Computed values

TiZrGe2O8 in Immm
functional: DD-RSH-CAM+SOC
computed bandgap energy: 4.32 eV

Sn2Be2P3As in C2, -2.4% biaxial strain in the (001) plane
functional: DFT (r2SCAN)
elastic strain energy: 11.93 meV per atom
mean in-plane stress (negative in compression): -4.007 GPa

ZnAgAsO4 in I-4
functional: DFT (PBEsol)
formation energy per atom: -1.03 eV atom⁻¹

NbTaAu3Ag3S8 in C222
functional: r²SCAN-L
formation energy per atom: -0.47 eV atom⁻¹

nickel stannate (NiSnO3) in R-3, -1.5% uniaxial strain along [11-20]
functional: PET-OMat-S (machine-learned potential)
elastic strain energy: 1.714 meV per atom
stress along the uniaxial loading direction (positive for tension): -3.112 GPa

titanium aluminum indium nitride (Ti6AlInN2) in Fm-3m
functional: HISS
V/N: 13.9 Å3/atom

V4SiC2S in P-6m2
functional: hybrid DFT (HSE06)
density of states within about 0.2 eV of the Fermi energy: 0.330 states/eV per atom

magnesium iridium platinum silicide (Mg4IrPtSi2) in P-6m2, on the lattice of Mg4IrPtAl2
functional: DFT (PBEsol)
computed bandgap energy: 0.00 eV